DFT (PBEsol) run on HfZr2Ru3Ge2Si (space group Amm2) (remark: doubtful: the cell and its end members may not have kept one structure) finished: E_mix (ref. Hf3Ru3Ge2Si and Zr3Ru3Ge2Si, both P-62m) = 0.037 meV/atom